Calculated properties

Task: estimate the SevenNet-l3i5+D3(BJ) (machine-learned potential) result for Co substituting for Au (6-fold site) in Au2BrI (space group Cmme) (1 in 16).
Answer: energy of substitution 0.69 eV

Task: estimate the r2SCAN result for Nb6TeS (space group Pm-3).
Answer: θD from the mean sound velocity 397.7 K